HSE06 + a hydrogenic model with r²SCAN's band mass gives Hf(Ba) in tetragonal perovskite TiBaO₃ (remark: the perfect host is probably unstable at 0 K; spin-orbit coupling matters here, and is left out; less sure for a partly filled d or f shell; the host's gap is unsure) a (2+/1+) CTL above the VBM of 3.35 eV, a (2+/1+) CTL below the CBM of 0.00 eV, a (1+/0) CTL above the VBM of 3.35 eV and a (1+/0) CTL below the CBM of 0.00 eV.

r²SCAN+rVV10//rev-vdW-DF2 gives the reaction CH3CHNCH3* → CH3CNCH3* + H* on Al/Cu-terminated η2-CuAl(001) (axes b < c < a) (remark: the same calculation in rev-vdW-DF2 missed its lab check) a barrier height from the adsorbed reactant to the transition state of 0.49 eV and a transition-state energy referenced to the vapour-phase reactant of -1.31 eV.

rev-vdW-DF2 gives subsurface fluorine occupying an interstitial position in Cu(111) (3 F* per cell, areal density 5.9 nm⁻², weakest-binding one moved to its minimum-energy site in the first 2.15 Å under the surface, other F* staying adsorbed) (remark: this method missed its lab check on pure metals; a host atom moved far off its site; metastable, as a structure with another adatom moved lies lower) an energy relative to the F adatom of 2.23 eV.

HSE06 predicts that an O vacancy with 2 N in place of 2 O beside it near the interface of amorphous HfO₂ on amorphous SiO₂ (1.2 Å into the a-HfO₂ from interface 1) (remark: one site in one model) has an integrated spin density in charge state -1 of 1 μB and a maximum on-site spin moment from Hirshfeld partitioning, on Hf, charge state -1 of 0.31 μB.

r²SCAN+rVV10 gives initially bare Si-Co-Si-trilayer-terminated CoSi₂(111) after adsorption of 8.2 O per nm² (1.10 nm^2 surface supercell) (remark: a rebuilt layer, which a real surface needn't reach; from a provisional projection) a mean ICOHP of the intact Si–Co back bonds before modification, for surface Si bonded to 1 O of the added atoms of -2.43 eV and an avg. ICOHP (Si–Co back bonds, intact), after modification, surface Si bound to 1 added O of -2.22 eV.

r2SCAN predicts that an O atom (bonded to 1 In and 3 Ga; to 1 In and 2 Ga without the defect; 2.55 Å from the defect) at an O vacancy holding two H (charge +2; as one H on metal and a hydroxyl; the missing O was bonded to 1 In, 1 Ga and 1 Zn; nearest metals Zn at 1.9 Å, Ga at 2.1 Å, In at 2.9 Å, Ga at 3.3 Å and Ga at 3.3 Å) in amorphous In-Ga-Zn oxide (In:Ga:Zn = 1:2:1) (remark: such values missed their lab check; a learned potential made the glass) has a ¹⁷O quadrupole coupling constant (C_Q) of 3.56 MHz and an asymmetry parameter η of the electric field gradient tensor of 0.34.

PBEsol gives GB diffusion of Zr in bcc Mo (along the Σ5(310)[001] STGB) (remark: the same calculation in r2SCAN missed its lab check) an activation energy Q for diffusion parallel to [13̄0], incl. any defect formation of 3.72 eV.

RPBE on rescaled r²SCAN geometries predicts that the bound I–vacancy pair, with the vacancy on the Rh site, in RhSi (space group Pnma, orthorhombic) (I with 5 Rh and 5 Si neighbors, one Si leaving its site to form the antisite Si_Rh, incl. vacancy formation, μ_I from HI consumed and H₂ released, μ_Rh from pure Rh) (remark: not checked against measurements) has an energy of solution ΔE_sol (ZPE not included) of 6.14 eV and a zero-point-corrected dissolution energy (zero-point term from r²SCAN) of 6.16 eV.